DFT (LDA) predicts that PbFCl-type zirconium oxide sulfide (+1% biaxial strain parallel to (001)) has an energy relative to the unstrained structure of 2.934 meV atom⁻¹ and a mean in-plane stress (negative in compression) of 3.484 GPa.

PET-OMAD-S (machine-learned potential) predicts that indium gallium zinc oxide in R3m, #160 (+0.75% biaxial strain parallel to (0001)) has an energy relative to the unstrained structure of 1.023 meV atom⁻¹ and a mean in-plane stress (negative in compression) of 1.884 GPa.

GFN1-xTB (tight binding) predicts that wurtzite gallium monophosphide (+2% biaxial strain parallel to (10-10)) has an energy relative to the unstrained structure of 7.742 meV atom⁻¹ and a mean in-plane stress (negative in compression) of 2.681 GPa.

DFT-PBEsol gives YGaN2 in P3m1 (+2.4% biaxial strain in the (0001) plane, other dimensions held) an energy relative to the unstrained structure of 13.88 meV atom⁻¹ and a mean in-plane stress (negative in compression) of 6.030 GPa.

PET-OMAD-S (machine-learned potential) gives orthorhombic dibarium silicate in Pnma, #62 (+1.5% biaxial strain parallel to (010)) an energy relative to the unstrained structure of 3.009 meV atom⁻¹ and a mean in-plane stress (negative in compression) of 1.976 GPa.

DFT-r2SCAN gives In4PAsSb2 in P3m1 (-2.25% biaxial strain in the (0001) plane, other dimensions held) an energy relative to the unstrained structure of 12.71 meV atom⁻¹ and a mean in-plane stress (negative in compression) of -3.039 GPa.

MACE-MPA-0 (machine-learned potential) predicts that La₂Ni₂I in P-6m2, #187 (-2.25% biaxial strain parallel to (11-20)) has an energy relative to the unstrained structure of 4.233 meV atom⁻¹ and a mean in-plane stress (negative in compression) of -1.136 GPa.

DFT-PBEsol gives Sn₂Ge₅Si in P3m1, #156 (under biaxial strain of -2.4% in the (0001) plane, other dimensions fixed) (remark: doubtful) an energy relative to the unstrained structure of 15.62 meV atom⁻¹.